Simulation summary

MnCoAl2 (P4/mmm), -2.4% biaxial strain in the (110) plane; GGA-PBEsol; net magnetic moment μ 0.37 Bohr magnetons per atom
cubic GdP (Fm-3m); LDA (VWN); net magnetic moment μ 3.49 Bohr magnetons per atom
orthorhombic Rb2MnTe2 (Ibam), under an applied pressure of 4 GPa; GGA-PBEsol; net magnetic moment μ 1.00 Bohr magnetons per atom
L10 NiFe (P4/mmm), +1% biaxial strain in the (001) plane; LDA; net magnetic moment μ 1.57 Bohr magnetons per atom; vs lab value: unstrained Fe0.5Ni0.5 (alloy, Fm-3m): saturation moment per atom 1.56 μB (single crystal, 300 K, disordered, volume magnetization)
Li4Mn5Ni3O16 (Cm); PBE+U; net magnetic moment μ 0.68 Bohr magnetons per atom
Ni3As2O8 (Cmce); r²SCAN; net magnetic moment μ 0.00 Bohr magnetons per atom
hexagonal MnP2O7 (P63/m), ferromagnetic configuration; HSE03; net magnetic moment μ 0.30 Bohr magnetons per atom
rhombohedral Li4Mn3O8 (R-3m); r²SCAN; net magnetic moment μ 0.60 Bohr magnetons per atom
rhombohedral LaYCr2O6 (R3), under an applied pressure of 5 GPa; RPBE; net magnetic moment μ 0.00 Bohr magnetons per atom
B2 NiMn (Pm-3m); GGA-PBE; net magnetic moment μ 2.20 Bohr magnetons per atom
monoclinic K2LiCo3F12 (C2/m); PBE+U; net magnetic moment μ 0.22 Bohr magnetons per atom
trigonal Cd2Mn2Nb2O9 (P-3c1); r²SCAN; net magnetic moment μ 0.00 Bohr magnetons per atom
tetragonal BaEuTi2O6 (P4/mmm); revTPSS; net magnetic moment μ 0.68 Bohr magnetons per atom
PtNi7 (C2/m); WC; net magnetic moment μ 0.59 Bohr magnetons per atom
Pb4CrV3O13 (R3m); PBE+U; net magnetic moment μ 0.14 Bohr magnetons per atom
rhombohedral AgFeC2O6 (R-3), uniaxial ε_[0001] = -3%, ε_⊥ = 0; GGA-PBE (remark: not the ground state); net magnetic moment μ 0.50 Bohr magnetons per atom
Co3ZnC (Pm-3m); r²SCAN; net magnetic moment μ 0.92 Bohr magnetons per atom
orthorhombic Ba5EuGe6Si2 (Cmmm); PBE+U; net magnetic moment μ 0.50 Bohr magnetons per atom
cubic Sr2CoWS6 (Fm-3m); vdW-DF2; net magnetic moment μ 0.16 Bohr magnetons per atom
PdNi2 (C2/c); GGA-PBE; net magnetic moment μ 0.56 Bohr magnetons per atom
CdCr2O4 (Fd-3m), on the lattice of CoCr2O4; GGA-PBEsol; net magnetic moment μ 0.86 Bohr magnetons per atom
SnTaVS6, sheet; r²SCAN; net magnetic moment μ 0.18 Bohr magnetons per atom
TiNi (P-6m2), on the lattice of TiCu; AM05; net magnetic moment μ 0.00 Bohr magnetons per atom
monoclinic RhCoPt2 (C2/m); GGA-PBEsol; net magnetic moment μ 0.74 Bohr magnetons per atom
KTiS2 (R-3m); HSEsol; net magnetic moment μ 0.25 Bohr magnetons per atom
orthorhombic MnFeNi2P2 (Pmn21), uniaxially strained by +1% along [100]; LDA; net magnetic moment μ 0.55 Bohr magnetons per atom
tetragonal V5SiBi2 (I4/mcm); GGA-PBE; net magnetic moment μ 0.00 Bohr magnetons per atom
VFeI6, sheet; GGA-PBEsol (remark: doubtful); net magnetic moment μ 0.38 Bohr magnetons per atom
VGa3 (Pm-3n), at 20 GPa; GGA-PBEsol (remark: not the ground state; doubtful); net magnetic moment μ 0.09 Bohr magnetons per atom
monoclinic LaMnF7 (P21); PBE+U; net magnetic moment μ 0.33 Bohr magnetons per atom
trigonal Fe3Co4Ni2Si3 (P-3m1); LDA; net magnetic moment μ 1.06 Bohr magnetons per atom
hexagonal Lu2MoN2O2 (P-6m2), under an applied pressure of 2.5 GPa; HSEsol; net magnetic moment μ 0.22 Bohr magnetons per atom